| crystal | case | functional | remark | conversion reaction energy [eV] |
|---|---|---|---|---|
| pristine monoclinic HfO2(-111) | reaction Hf* + 2 Zn(CH3)2(g) → [2 Zn in Hf's place]* + Hf(CH3)4(g) at a top Hf atom (originally bonded to 6 O), periodic surface cell, 1.31 nm² in area | HSE06-D3(BJ)//r2SCAN+rVV10 | not checked against measurements | 4.73 |